With LAK on r2SCAN geometries, we obtain for Si (Fd-3m) with Bi on 1.56% of the Si sites (7.7×10²⁰ cm⁻³) (periodic array of neutral dopants, at the undoped r2SCAN lattice, no spin-orbit coupling) (remark: the same calculation in HSE06 missed its lab check) a calculated dopant-induced band-gap change ΔE_g between host-derived band edges of -0.075 eV. Calculations on vacancy-compensated Gd-doped Pca2₁ Hf₀.₅Zr₀.₅O₂, Gd on 6.25% of cation sites and vacancies on 1.56% of O sites (biaxially strained (-2%) (111) film, single Hf₁₅Zr₁₅Gd₂O₆₃ SQS, coherent polarization reversal through the tetragonal structure) with r²SCAN (remark: the same calculation in r2SCAN+rVV10 missed its lab check; real films switch at far lower fields) yield a homogeneous-switching coercive field from the path's steepest slope, forward of 5.1 MV/cm and an E_c,int from the path's maximum slope, backward direction of 6.3 MV/cm. Calculations on F_O in amorphous Ga-Zn oxide (Ga:Zn = 5:1) (in place of an O atom that was bonded to Ga at 1.81 and 1.84 Å and Zn at 2.08 Å, Fermi level at the bottom of the conduction band, with 1/2 F₂ and 1/2 O₂ as references) with r²SCAN (remark: a learned potential made the glass; not checked against measurements; one site in one model) yield a formation energy at charge +1 of 0.03 eV and a formation energy at charge -1 of 0.70 eV. Calculations on the surface reaction CH₃C(ads) + O(ads) → CH₂C(ads) + OH(ads) on Mo(110) with rev-vdW-DF2 (remark: this method missed its lab check) yield a barrier height from the separately adsorbed reactants of 1.58 eV. Calculations on the gas-phase dissociation AlMe(iBu) → Al(iBu) + CH3 with r2SCAN-D4//ωB97X-D3(BJ) (remark: not checked against measurements) yield a bond dissociation energy at 0 K of 2.08 eV. Calculations on gaseous GaMe (name: methylgallium) with r2SCAN-D4//ωB97X-D3(BJ) (remark: not checked against measurements) yield an adiabatic ionisation energy of 7.72 eV. Calculations on a bilayer of WSSe (S-W-Se from the bottom) on WSSe (Se-W-S from the bottom) in AbA BaB stacking (stacking sequence read from the bottom up, capital letters denote anions) with rev-vdW-DF2 (remark: not checked against measurements) yield a VBM relative to the vacuum level above of -4.782 eV and an E_CBM w.r.t. the vacuum above the top surface of -3.662 eV. With scalar-relativistic r2SCAN, we obtain for an isolated pair of neutral F and I atoms (lowest electronic state found, the interaction energy over the bare nuclei's repulsion) (remark: not checked against measurements) a screening function at an interatomic distance of 0.2 Å of 0.252, a screening function at an interatomic distance of 0.25 Å of 0.194, a screening function at an interatomic distance of 0.3 Å of 0.154, a screening function at an interatomic distance of 0.35 Å of 0.125, a screening function at an interatomic distance of 0.4 Å of 0.102 and a screening function at an interatomic distance of 0.45 Å of 0.0834. Calculations on B on the Al site (B_Al) in AlN (aluminum nitride) (net spin moment: 1 μB for charge +1, 0 μB for charge 0) with HSE (remark: from an extrapolated curve; such barriers missed their lab check, and real ones can be far lower) yield an E_b (Marcus), electron capture, q = +1 of 1.91 eV, an E_b,p (classical, CC diagram, q = 0 before capture) of 0.33 eV and a non-radiative hole-capture barrier by Marcus theory, starting from charge state 0 of 0.17 eV. Calculations on a Ga atom (with a share of the trapped electrons; neighbours O at 1.85, 1.89 and 1.99 Å; nearest metal Ga at 2.53 Å; 1.61 Å from the defect) at an O vacancy (charge 0; the missing O was bonded to 3 Ga; nearest metals Ga at 1.4 Å, Ga at 1.6 Å, Ga at 3.3 Å, Zn at 3.3 Å and Zn at 3.3 Å) in a-InGaZnO (In:Ga:Zn = 1:3:2) with r²SCAN (remark: a learned potential made the glass) yield an increase in s-electron count within the atomic sphere relative to the same atom without the defect of 0.07. Calculations on Fe on Y's site in YAl3N4 (Cm) (an ordered alloy, with the pure elements as reservoirs) with rev-vdW-DF2 with HSE06 band edges (remark: not checked against measurements) yield a defect formation enthalpy with the Fermi energy at midgap of 2.23 eV and a q minimizing the formation energy E_f(q) at E_F = E_g/2 above the VBM of 0.00 e. With r²SCAN, we obtain for polar orthorhombic (Pca21) HfO2 with Ca on 3.12% of the cation sites and compensating vacancies on 1.56% of the O sites ((111) film at +2% biaxial strain, one quasi-random Hf31CaO63 cell, uniform polarization reversal with oxygen crossing the cation planes, through Pbcm) (remark: not checked against measurements) a polarization switching barrier of 179.6 meV per formula unit, an energy of the switched state referenced to the as-built state, dopants staying on the same sites of -2.0 meV per formula unit and a switched charge density along c divided by two (P_s) of 71.6 μC/cm². Calculations on a Ga atom (with a share of the trapped electrons; neighbours O at 1.84, 1.91 and 1.92 Å; nearest metal In at 2.62 Å; 1.52 Å from the defect) at an O vacancy (charge 0; the missing O was bonded to 2 In and 1 Ga; nearest metals Ga at 1.5 Å, In at 1.7 Å, In at 2.7 Å, Ga at 3.1 Å and Ga at 3.2 Å) in amorphous In-Ga oxide (In:Ga = 1:1) with HSE06 ΔSCF on r2SCAN geometries (remark: not checked against measurements; a learned potential made the glass) yield a Ga 2p BE shift vs. mean Ga BE of the defect-free film of -0.24 eV. With harmonic transition-state theory on rev-vdW-DF2, we obtain for the reaction AlH2(Me-amd)* → AlH2* + Me-amd* on Cu(111) (Me-amd: N,N'-dimethylacetamidinate) (remark: this method missed its lab check on barriers; DFT didn't follow the whole path; a reactant or product has no intact minimum) a log10 of the reverse rate constant in s⁻¹ at 300 °C, per site at unit coverages of 11.7. With ωB97X-D3(BJ), we obtain for an intermediate of the gas-phase protolysis Pt(MeCp)(CH3)3 + HI → Pt(MeCp)(CH3)2I + CH4 (singlet electronic state, Pt still bonded to C and H newly bonded to C, no other reacting bonds present) a ΔS with respect to the free reactants at 298 K and 1 bar of -149.7 J/(mol K), a r_Pt–H (extra reactant–reactant bond) of 1.90 Å, a Pt-H MBO (additional reactant–reactant bond) of 0.20 and a Hirshfeld partial charge summed over the first reactant's atoms of 0.63 e. With RPBE//rev-vdW-DF2, we obtain for an adlayer of iPr-amd on Co(0001) (1.33 nm² cell, iPr-amd: N,N'-diisopropylacetamidinate) (remark: not checked against measurements) a mean formation energy per adsorbate at 0.8 per nm², referenced to CH₄(g), NH₃(g) and H₂(g) of 9.09 eV, a mean formation energy per adsorbate at 1.5 per nm², referenced to CH₄(g), NH₃(g) and H₂(g) of 9.55 eV and a mean formation energy per adsorbate at 2.3 per nm², referenced to CH₄(g), NH₃(g) and H₂(g) of 10.94 eV.